DFT results

PN₂H (R3, no. 146) | r²SCAN+rVV10 | magnetization M 0.0 μB per atom
CsHgCl₃ (Pmm2, no. 25) | hybrid DFT (HSE06) | theoretical smallest valence-to-conduction band separation at the same k-point 3.90 eV
Be₅B (P6₃/mmc, no. 194) | the learned potential PET-MAD, at its own relaxed structure and not DFT's | volume V after geometry optimisation with a machine-learned force field 7.34 Å³/atom | MLIP formation energy (MLIP-relaxed structures) 0.088 eV atom⁻¹ | ΔE_MLIP vs. competing phases (all phases MLIP-relaxed) 108 meV/atom
Cs₂AlBS₄ (C2, no. 5) | r²SCAN+rVV10 | total (electronic + ionic) dielectric constant 7